DFT results

Calculations on a substitutional N atom paired with a substitutional C atom (NGe–CGe) in alpha-Ge (at the measured lattice, charge -3, C1 symmetry, local vibrational mode: the 3rd highest of 5, mainly a stretch of Ge-N) with r²SCAN yield a harmonic ¹⁴N → ¹⁵N isotope shift for the defect N atom of -9.1 cm⁻¹ and a ¹²C→¹³C isotope shift of the harmonic frequency for the defect's C atom of -7.5 cm⁻¹.
With r²SCAN, we obtain for an added Mn atom in a-SiN:H (H content 20 at.%) (charge state q = 0, arithmetic mean over cells) (remark: the glass is a bond-switching model; the guest binds to a flaw of the glass in some cells) an atoms-in-molecules charge of Mn in the pre-migration state of 1.33 e, a total spin magnetic moment at the initial NEB endpoint of 5 μB, a closest-atom distance from Mn at the starting site for migration of 1.86 Å and a strain energy of the glass in the initial state of migration of 4.84 eV.